First-principles data

LDA gives Mg5O2Te3 [I-4m2] (remark: doubtful: it includes the strain energy of another functional's geometry) an E_f of -1.5 eV per atom. PET-OMAD-S (machine-learned potential) gives Si3GeSn2 [I-4m2] an E_f of 0.1 eV per atom. PBEsol predicts that Au2MgSn2Sr [P-3m1] has an E_f of -0.6 eV per atom. HSE06 gives AsCs4Na2P [P-6m2] (remark: doubtful: it includes the strain energy of another functional's geometry) an E_f of -0.3 eV per atom.